DFT results

Task: estimate the PBEsol+SOC result for a Ta<sub>Ca</sub> center in calcium tungsten oxide (CaWO<sub>4</sub>) [No. 15] (1 out of 4) (remark: doubtful).
Answer: net spin magnetization integrated over the cell 0.113 μB and highest spin moment of any atom 0.039 μB

Task: estimate the r²SCAN+rVV10 result for a vanadium-on-Zr substitution in magnesium zirconium fluoride (MgZrF<sub>6</sub>) [No. 225] (1 out of 4).
Answer: net spin magnetization integrated over the cell 1 μB and highest spin moment of any atom 0.885 μB

Task: estimate the PBEsol result for a Cd<sub>In</sub> center in As7 B1 Ga5 In1 [No. 160] (1 out of 4) (remark: doubtful).
Answer: net spin magnetization integrated over the cell 0.577 μB and highest spin moment of any atom 0.065 μB

Q: What does r²SCAN give for a neutral Bi vacancy (site 2 of 4) in Bi4Sb2Se3Te6 [P3m1] (45-atom cell) (remark: doubtful: the moment doesn't fit the electron count, so bands are partly filled on this k-mesh)?
A: The net spin magnetization integrated over the cell is 1.482 μB and the highest spin moment of any atom is 0.384 μB.

Task: estimate the PBEsol result for Pt substituting for W in scheelite SrWO4 [I41/a] (25% Pt).
Answer: net spin magnetization integrated over the cell 2 μB and highest spin moment of any atom 0.561 μB

Q: What does r²SCAN+rVV10 give for a Mo<sub>Mg</sub> center in magnesium aluminum oxide (MgAl<sub>2</sub>O<sub>4</sub>) [No. 63] (1 out of 6)?
A: The net spin magnetization integrated over the cell is 4 μB and the highest spin moment of any atom is 2.433 μB.

Q: What does PBEsol give for Cu substituting for In in InNbO4 [P2/c] (12.5% Cu)?
A: The net spin magnetization integrated over the cell is 2 μB and the highest spin moment of any atom is 0.912 μB.

Q: What does PBEsol give for a neutral V<sub>Ga</sub> center in Al1 B1 Ga2 N4 [No. 111] (32 atoms/cell)?
A: The net spin magnetization integrated over the cell is 3 μB and the highest spin moment of any atom is 0.401 μB.

Q: What does PBEsol give for a La<sub>Np</sub> center in fluorite NpO<sub>2</sub> (1 out of 8) (remark: doubtful)?
A: The net spin magnetization integrated over the cell is 20 μB.

Task: estimate the GAM result for a neutral V<sub>Ba</sub> center (8-fold site) in Ba2 Se4 Si1 [No. 40] (28 atoms/cell) (remark: doubtful: the moment doesn't fit the electron count, so bands are partly filled on this k-mesh).
Answer: net spin magnetization integrated over the cell 1.84 μB and highest spin moment of any atom 0.191 μB

Q: What does HSE06 give for a Pt<sub>Pd</sub> center in V-Pd compound VPd<sub>3</sub> [No. 194] (1 out of 18)?
A: The net spin magnetization integrated over the cell is 12.16 μB.

Task: estimate the r²SCAN result for a neutral Ar<sub>i</sub> center in magnesium scandium vanadium oxide (MgSc<sub>2</sub>VO<sub>6</sub>) [No. 1] (30 atoms/cell).
Answer: net spin magnetization integrated over the cell 3 μB and highest spin moment of any atom 0.816 μB